Formula & System & Functional & Remark & Energy change from the bare film (per HF taken up, negative if favorable) [eV] \\
\hline
a free-standing (001) film of 6 cation layers cut from polar orthorhombic (Pca21) HfO2 & polar axis c, with 1 HF taken up on each face per 26 Å² cell, faces named by its polarization as cut & LDA on r2SCAN+rVV10 geometries & not checked against measurements; the film left that phase as it relaxed, and what it became depends on the search; rough, as the bare film leaves this phase & -2.483 \\